First-principles data

## orthorhombic TiGeO₄ (space group Pmmm), uniaxially strained by -2% along [100]
DFT-PBE results
volume per atom: 10.2 A^3/atom

## orthorhombic NbBiY₂O₇ (space group Imma)
DFT-PBE results
volume per atom: 14.1 A^3/atom

## cubic PbNaLi₂ (space group Fm3̄m)
DFT (r2SCAN) results
volume per atom: 21.4 A^3/atom

## zinc-blende GaSb (space group F-43m)
PET-MAD-S 1.6+D3(BJ) (machine-learned potential) results
volume per atom: 28.4 A^3/atom